formula; space group; functional; remark; hole conductivity effective mass (directional harmonic mean) [m_e]
tetragonal BaTiO3; P4mm; r²SCAN; doubtful; 1.230